Simulation summary

crystal; symmetry; method; result
BaScSb; I4/mmm; r²SCAN+rVV10; "nearest-neighbour bond length d(Sc–Sb) 3.08 angstrom; nearest-neighbour bond length d(Ba–Sb) 3.51 angstrom"
BaAgF6; R-3m; r²SCAN; "nearest-neighbour bond length d(Ag–F) 1.97 angstrom; nearest-neighbour bond length d(Ba–F) 2.95 angstrom"